Calculated properties

We ran optB88-vdW//rev-vdW-DF2 on the reaction Rh(acac)(cod)* + H* → Rh(cod)* + Hacac* on Rh(211) (Hacac: acetylacetone (enol), acac: acetylacetonate, cod: 1,5-cyclooctadiene) (remark: this method puts whole depositions too far uphill) and found that its Δ_rE for separately adsorbed species is -0.52 eV.

We ran rev-vdW-DF2 on the reaction Ru(chd)(CO)3* → Ru(chd)(CO)2* + CO* on Ru(10-15) (chd: 1,3-cyclohexadiene) (remark: this method puts whole depositions too far uphill) and found that its Δ_rE for separately adsorbed species is -1.40 eV.